First-principles data

We ran rev-vdW-DF2 on solid Ca(C9H19N4)2 (C9H19N4 has SMILES CC(=CC(C)=NN(C)C)[N-]N(C)C) (4 formula units per primitive cell of the P21/c molecular crystal) and found that its mean Ca-N bond length is 2.364 Å, its shortest intermolecular H-H contact is 2.13 Å, its shortest intermolecular C-H contact is 2.76 Å and its shortest intermolecular C-C contact is 3.48 Å.